First-principles data

Ba1 Nb2 O8 Sn1(100) surface (C2/m), 4.5 Å slab by r²SCAN+rVV10 => surface energy σ 1.63 J/m2
Mg1 Si2 Sr1 Zn2(11$\bar{2}$0) surface (P$\bar{3}$m1), 4.2 Å slab by r²SCAN => surface energy σ 0.85 J/m2
Ge1 Sb2 Zr6(10$\bar{1}$0) surface (P$\bar{6}$2m), 19.5 Å slab by HSE06 (remark: doubtful: it includes the strain energy of another functional's geometry) => surface energy σ 1.65 J/m2
Pd6CuGa5 (P2/m), (001) surface, 12.3 Å film by HSE12s (remark: doubtful: it includes the strain energy of another functional's geometry) => surface energy σ 1.03 J/m2
Be1 Hg1 S2(110) surface (I$\bar{4}$2d), 5.8 Å slab by r²SCAN => surface energy σ 0.42 J/m2
Co1 Rh4(110) surface (I4/m), 4.2 Å slab by PBEsol+SOC (remark: doubtful: it includes the strain energy of another functional's geometry) => surface energy σ 3.03 J/m2
Ag1 Pt1(110) surface (P4/nmm), 7.9 Å slab by HSE06 (remark: doubtful: it includes the strain energy of another functional's geometry) => surface energy σ 1.36 J/m2
L10 CoNi(110) surface, 8.6 Å slab by r²SCAN+SOC (remark: doubtful: it includes the strain energy of another functional's geometry) => surface energy σ 2.48 J/m2
Sc2 Zn1(100) surface (Pnma), 12.3 Å slab by PBEsol => surface energy σ 1.60 J/m2
Ba1 Cr1 O4 Sr1(010) surface (P2$_1$/m), 11.5 Å slab by r²SCAN => surface energy σ 0.58 J/m2
MgPd5Ag4 (P4/mmm), (110) surface, 8.9 Å film by EAM (force field) => surface energy σ 0.87 J/m2
Cr1 Mo4(110) surface (I4/m), 4.9 Å slab by r²SCAN+rVV10 => surface energy σ 3.67 J/m2